| crystal | case | method | remark | energy change on moving the solute from a substitutional site in bulk NiAl to the most stable segregation site [eV] |
|---|---|---|---|---|
| Ti substituting for Al at the coincidence interface of NiAl(110) with bcc Ta(110) | one solute atom per 0.70 nm², matched at 2:3 surface cells, rotated by 0°, Ta strained by 0.1% and 0.1% | RPBE | not checked against measurements; an idealized interface, with no sites tried inside the Ta | -0.10 |